We ran r²SCAN with HSE06 band edges on H(i) in LiHo3Ge2O8F2 in C2/c, #15 (remark: 4f levels left out) and found that its E(+/-) - E_VBM is 4.18 eV and its E_CBM - E(+/-) is 2.00 eV. When S(O) in MgSeO4 in Cmcm, #63 (Wyckoff position 8f (0, 0.24, 0.04)) is calculated with r²SCAN with HSE06 band edges, the E(+/0) - E_VBM is 3.37 eV and the E_CBM - E(+/0) is 1.97 eV. We ran DD-RSH-CAM on V(Cu) in wurtzite-kesterite Cu2ZnSiS4 (position 2a, x/a = 0, y/b = 0.15, z/c = 0) and found that its E(0/-) - E_VBM is 0.17 eV and its E_CBM - E(0/-) is 3.56 eV. When S vacancy in HP2-SiS2 in P21/c (site 4e at 0.41 0.14 0.58) is calculated with DFT-HSE06, the E(2+/0) - E_VBM is 0.85 eV, the E_CBM - E(2+/0) is 3.01 eV, the E(0/-) - E_VBM is 3.52 eV, the E_CBM - E(0/-) is 0.34 eV, the E(-/2-) - E_VBM is 3.85 eV and the E_CBM - E(-/2-) is 0.01 eV. We ran r²SCAN+rVV10 with HSE06 band edges on Mg(Dy) in DyPSe3S in P-1, #2 (remark: further charges may be stable; 4f levels left out) and found that its E(0/-) - E_VBM is 0.85 eV and its E_CBM - E(0/-) is 1.27 eV. We ran r²SCAN with HSE06 band edges on Mg(Al) in Al11O15N in P1, #1 (position 1a, x/a = 0.53, y/b = 0.0, z/c = 0.48) and found that its E(0/-) - E_VBM is 1.81 eV and its E_CBM - E(0/-) is 4.14 eV. We ran r²SCAN with HSE06 band edges on Al(Sn) in ordered Sn0.75Ge0.25O2 in Immm, #71 (crystallographic site 4f, (x, y, z) = (0.25, 0.5, 0)) and found that its E(0/-) - E_VBM is 1.01 eV and its E_CBM - E(0/-) is 1.86 eV. We ran r²SCAN+rVV10 with HSE06 band edges on Ge(Te) in Sc2GeTe4 in C2/m, #12 (on the 4i (0.37, 0, 0.02) site) (remark: further charges may be stable) and found that its E(2+/0) - E_VBM is 0.07 eV, its E_CBM - E(2+/0) is 0.73 eV, its E(0/-) - E_VBM is 0.11 eV, its E_CBM - E(0/-) is 0.69 eV, its E(-/2-) - E_VBM is 0.12 eV and its E_CBM - E(-/2-) is 0.68 eV. When V(Te) in AgZnInTe3 in Cm, #8 (position 2a, x/a = 0.49, y/b = 0, z/c = 0.25) is calculated with r²SCAN+rVV10 with HSE06 band edges (remark: further charges may be stable), the E(2+/0) - E_VBM is 0.03 eV and the E_CBM - E(2+/0) is 0.99 eV. We ran DFT-HSE06 on S(N) in Y2(CN2)3 in R-3c, #167 and found that its E(+/-) - E_VBM is 3.20 eV, its E_CBM - E(+/-) is 2.03 eV, its E(-/2-) - E_VBM is 5.03 eV and its E_CBM - E(-/2-) is 0.19 eV. When V(Cd) in ordered Mg0.2Cd0.8Te in I-4m2, #119 (Wyckoff position 4e at (0, 0, 0.2)) is calculated with DFT-HSE06 (remark: further charges may be stable), the E(2+/0) - E_VBM is 0.33 eV, the E_CBM - E(2+/0) is 1.53 eV, the E(0/2-) - E_VBM is 0.64 eV and the E_CBM - E(0/2-) is 1.22 eV. We ran DFT-HSE06 on Nb(Hf) in ordered Hf0.875Zr0.125O2 in P1, #1 (position 1a, x/a = 0.02, y/b = 0.02, z/c = 0.5) and found that its E(+/0) - E_VBM is 3.61 eV, its E_CBM - E(+/0) is 2.30 eV, its E(0/-) - E_VBM is 4.22 eV and its E_CBM - E(0/-) is 1.69 eV. When Re(Mo) in 2H-MoS2 is calculated with r²SCAN+rVV10 with HSE06 band edges, the E(+/0) - E_VBM is 1.07 eV, the E_CBM - E(+/0) is 0.40 eV, the E(0/-) - E_VBM is 1.45 eV and the E_CBM - E(0/-) is 0.03 eV. When Vac(O) in brannerite-type ZnV2O6 (on the 4i (0.31, 0, 0.43) site) is calculated with r²SCAN with HSE06 band edges (remark: further charges may be stable), the E(2+/+) - E_VBM is 2.21 eV and the E_CBM - E(2+/+) is 1.60 eV. We ran DFT-HSE06 on V(La) in β-La2WO6 in P2_12_12_1, #19 (position 4a, x/a = 0.24, y/b = 0.05, z/c = 0.17) (remark: further charges may be stable) and found that its E(3+/2+) - E_VBM is 0.94 eV, its E_CBM - E(3+/2+) is 3.81 eV, its E(2+/+) - E_VBM is 0.98 eV, its E_CBM - E(2+/+) is 3.77 eV, its E(+/0) - E_VBM is 1.57 eV and its E_CBM - E(+/0) is 3.17 eV. We ran DFT-HSE06 on N on O's site in MgZn2(AsO4)2 in P21/c (site 4e at 0.21 0.57 0.14) (remark: further charges may be stable) and found that its E(0/-) - E_VBM is 2.77 eV and its E_CBM - E(0/-) is 2.12 eV.